[PBEsol ΔSCF on r2SCAN+rVV10 geometries] clean silicon (111) surface with its 2×2 adatom–rest-atom reconstruction, Ga atom (in C2H6Ga; bonded to 2 C, and to Si of the surface) of reacted GaMe3 (split into C2H6Ga (on Si) and CH3 (on Si)), coverage 0.65 per nm² (remark: not checked against measurements; the real surface's full reconstruction is left out; other products may be lower): ΔBE(Ga 2p3/2) relative to Ga bonded to 3 C in GaMe3(g) = -1.19 eV